Calculated properties

| formula | case | method | remark | defect level (0/-1) above the valence band edge of monolayer MoS2 [eV] |
|---|---|---|---|---|
| near-interfacial H_i defect in the a-SiO2/single-layer MoS2 heterostructure | 0.4 Å into the monolayer MoS2 from interface 2, bonded to 1 O at charge +1, bonded to 1 S at charge -1 | TASK | one site in one model; not converged with the cell's size; the same calculation in HSE06 missed its lab check | 1.67 |